First-principles data

crystal; symmetry; theory; net magnetization [μB/atom]
Na2Ni3O6; C2/m, #12; r2SCAN+U; 0.0
alpha-MnMoO4; -; HSE06; 0.0
Nb4Ru; R-3m, #166; r2SCAN; 0.0
ZnGaAlS4; I-4; HSE06; 0.0